With HSE06, harmonic, we obtain for FeCuO3 in R-3 an average O phonon frequency (HSE06) of 447 cm-1.